Simulation summary

With r²SCAN+D3(BJ), we obtain for H6Mg2Ru (Fm-3m) a volume per atom of 7.8 A^3/atom.
With HSE06+D3(BJ), we obtain for AlCd3InS6 (R3m) a volume per atom of 22.5 A^3/atom.
With DFT-HSE06, we obtain for As2B3InN2 (P3m1) a volume per atom of 12.2 A^3/atom.
Calculations on C3Si2Zr (Imm2) (+1.5% uniaxial strain parallel to [010]) with DFT-PBEsol yield a volume per atom of 12.1 A^3/atom.
Calculations on AuMg4Zr (P6/mmm) with PET-OMAD-S (machine-learned potential) yield a volume per atom of 19.5 A^3/atom.
Calculations on ReRh2 (Cmcm) ((010)-plane biaxial strain: +2%) with DFT-PBEsol yield a volume per atom of 14.1 A^3/atom.
With DFT-r2SCAN, we obtain for AsMg2P7 (P1) ((001)-plane biaxial strain: -1%) a volume per atom of 19.9 A^3/atom.
With DFT-PBEsol, we obtain for PbSe3Te2Zn4 (Cm) a volume per atom of 26.7 A^3/atom.
Calculations on N6Zn (P21/c) (+1.5% uniaxial strain parallel to [010]) with rVV10 yield a volume per atom of 14.0 A^3/atom.
Calculations on Al2OS5Si2 (Cm) with DFT-PBEsol yield a volume per atom of 17.4 A^3/atom.
Calculations on Ge2NbSi4Ti2 (C222) with DFT-PBEsol yield a volume per atom of 14.5 A^3/atom.
Calculations on Hf4SiGe3 (Pm) with DFT-PBEsol yield a volume per atom of 17.5 A^3/atom.
With DFT-PBEsol, we obtain for Ge3SiTa8 (P422) a volume per atom of 16.3 A^3/atom.
With DFT-r2SCAN, we obtain for Ti2GaGe3 (Amm2) (+0.8% biaxial strain in the (001) plane) a volume per atom of 16.0 A^3/atom.
With DFT-HSE06, we obtain for FePO (P21/c) a volume per atom of 10.9 A^3/atom.
With r²SCAN+D3(BJ)-ATM+SOC, we obtain for AlCuTe2 (Pm) (under 2 GPa) a volume per atom of 24.6 A^3/atom.